Simulation summary

With r²SCAN, we obtain for C<sub>i</sub><sup>×</sup> in 6R-calcium disilicide (R-3m, no. 166) (periodic cell with 24 atoms) a density of states within about 0.4 eV of the Fermi energy of 0.150 states/eV per atom.

Calculations on B<sub>C</sub> in CHfNZr (R3m, no. 160) (1 in every 7 substituted) with DFT-LDA (remark: doubtful: it includes the strain energy of another functional's geometry) yield an energy of substitution of 1.1 eV.